Simulation summary

TiPd2Al3 (P-3m1) by r2SCAN meta-GGA -> magnetic moment 0.00 μB per atom
NbRh4In3 (I4/mmm) by r2SCAN meta-GGA -> calculated density 10.78 g/cm^3, energy above the convex hull of competing phases -10 meV atom⁻¹, cohesive energy (E_coh) 4.94 eV atom⁻¹, Fermi-level density of states 0.21 per eV per atom